{"compound": "orthorhombic TaV2P", "space_group": "Cmcm, no. 63", "method": "DFT (r2SCAN)", "ΔE_f [eV per atom]": -0.78}
{"compound": "trigonal Co2PtSb6", "space_group": "P-31m, no. 162", "method": "DFT (r2SCAN)", "ΔE_f [eV per atom]": -0.17}
{"compound": "Cs3Ca2PaO6", "space_group": "C2/m", "method": "DFT (r2SCAN)", "ΔE_f [eV per atom]": -2.78}
{"compound": "RaPH", "space_group": "R3m", "method": "r2SCAN+rVV10", "ΔE_f [eV per atom]": -0.83}
{"compound": "monoclinic Ag5Au5Ga2", "space_group": "C2/m, no. 12", "method": "DFT (r2SCAN)", "ΔE_f [eV per atom]": -0.08}
{"compound": "Cu10Sn3", "space_group": "P63/m", "method": "DFT (r2SCAN)", "ΔE_f [eV per atom]": 0.03}
{"compound": "cubic ScMgNiRu", "space_group": "F-43m, no. 216", "method": "DFT (r2SCAN)", "ΔE_f [eV per atom]": -0.28}
{"compound": "Yb3InC", "space_group": "Pm-3m", "method": "DFT (r2SCAN)", "ΔE_f [eV per atom]": -0.37}
{"compound": "Rb2Co(SO4)2·6H2O Tutton's salt", "method": "r2SCAN+U", "ΔE_f [eV per atom]": -1.43}
{"compound": "monoclinic GeBrF", "space_group": "P21/m, no. 11", "method": "r2SCAN+rVV10", "ΔE_f [eV per atom]": -1.35}
{"compound": "monoclinic Na3PmTb2Te6", "space_group": "C2/m, no. 12", "method": "r2SCAN+rVV10", "ΔE_f [eV per atom]": -1.58}
{"compound": "Sc8Co2Ag", "space_group": "Imm2", "method": "DFT (r2SCAN)", "ΔE_f [eV per atom]": -0.14}